* a bilayer of GaSe-type GaInS2 (S-In-Ga-S from the bottom) on GaSe sliding from AbbA BccB to AbbA CaaC stacking, sites lettered from the bottom, anions in capitals, strained to a common lattice: r2SCAN+rVV10 (remark: not checked against measurements) cell parameter a 3.731 Å, in-plane biaxial strain of the GaSe layer -0.54 %, biaxial strain of the GaSe-type GaInS2 (S-In-Ga-S from the bottom) layer 0.57 %, magnitude of the electrostatic potential step across a lone GaSe-type GaInS2 layer on this lattice 0.378 V, change in the electrostatic potential step (top vacuum minus bottom vacuum) 10.3 mV, switchable vertical polarization in 2D (half the absolute difference in areal dipole density between the two states) 0.046 pC/m
* MoSSe homobilayer with atomic sequence Se-Mo-S-S-Mo-Se from the bottom, on the sliding pathway from AbA BcB to AbA CaC, in-plane lattice strained -4% along both axes, site letters run upward, cations lowercase and anions uppercase: rev-vdW-DF2 (remark: not checked against measurements) lattice parameter fixed to that of the isolated monolayer at the same strain 3.099 Å, change in the electrostatic potential step (top vacuum minus bottom vacuum) 126.8 mV, switchable vertical polarization in 2D (half the absolute difference in areal dipole density between the two states) 0.561 pC/m, monolayer 2D elastic constant C11 171.0 N/m, monolayer 2D elastic constant C12 35.3 N/m
* 3-layer stack of α-In2Se3-type In2S3 (fourfold side down) in AbBcA BcCaB CaAbC stacking, atomic planes listed from the bottom, A/B/C for anions and a/b/c for cations: r2SCAN+rVV10 lattice parameter fixed to that of the isolated monolayer 3.868 Å